DFT results

MnSbTi (P4/nmm) by GAM (remark: without LO-TO splitting) -> ω_max(Γ) 315 1/cm
monoclinic As2Zn, Ni substitutional on Zn (site 1 of 2), 1 of 8 replaced by PBEsol (remark: doubtful) -> energy of substitution 0.52 eV
CGeSi6(11-20) surface (R3m), 9.2 Å slab by PBEsol -> workfunction 4.92 eV
Al3In3PSb5 (P3m1) by HSE06 -> calculated largest energy gap near the Fermi level 0.293 eV, calculated E_LUMO − E_HOMO 0.293 eV
CoCu8(110) surface (I4/mmm), 10.6 Å slab by LDA -> workfunction 4.72 eV
CaO8V3 (C2/m) by PET-OMat-S (machine-learned potential) (remark: without LO-TO splitting) -> ω_max(Γ) 939 1/cm
Cl2CsLi (P4/nmm) by HSE06 -> calculated smallest direct gap 6.619 eV
CuGa2Te4, (101) film, about 10 Å thick (on the ordered crystal's own axes), with S for the outermost Te by HSE06 -> calculated E_gap 0.00 eV